Computed values

We ran r²SCAN+D3(BJ) on a neutral calcium-on-bismuth antisite defect (CaBi) in BiPtCa₄O (space group I4mm, No. 107) (35-atom supercell) and found that its average DOS within approximately ±0.4 eV of the Fermi level is 0.399 states/eV per atom.

We ran r²SCAN on WHf2S6 (space group P-31m) and found that its average DOS within approximately ±0.4 eV of the Fermi level is 0.545 states/eV per atom.

We ran r²SCAN+D3(BJ)-ATM on an aluminum substitutional on tin (AlSn) (site 1 of 4) in Sn₄S₃SeTe₄ (space group P3m1, No. 156) (sublattice concentration 1/12) and found that its average DOS within approximately ±0.4 eV of the Fermi level is 0.289 states/eV per atom.

When a niobium substitutional on tantalum (NbTa) in CoIrTa (space group P6₃/mmc, No. 194) (25% Nb substitution) is calculated with LDA, the average DOS within approximately ±0.4 eV of the Fermi level is 0.674 states/eV per atom.

We ran SOGGA on a tantalum substitutional on zirconium (TaZr) in In₂AgZr (space group P4/mmm, No. 123) (sublattice concentration 1/8) and found that its average DOS within approximately ±0.4 eV of the Fermi level is 0.389 states/eV per atom.

We ran r²SCAN on a neutral copper monovacancy (VCu) in Cu₄PtNb (space group F4̄3m, No. 216) (24-atom supercell) (remark: doubtful: the average over energy may be far from the value at the Fermi level itself, and can even change the other way) and found that its average DOS within approximately ±0.4 eV of the Fermi level is 0.439 states/eV per atom.

We ran SCAN on InCuPt₂ (space group P4/mmm, No. 123) and found that its average DOS within approximately ±0.4 eV of the Fermi level is 0.264 states/eV per atom.

When a cobalt substitutional on nickel (CoNi) in Zn₃Ni₂Ti₂ (space group R3̄m, No. 166) (sublattice concentration 1/8) is calculated with optPBE-vdW, the average DOS within approximately ±0.4 eV of the Fermi level is 0.518 states/eV per atom.